K₂AuP (space group Cmcm)
functional: GGA-PBEsol
remark: without LO-TO splitting
ω_max(Γ): 321 cm⁻¹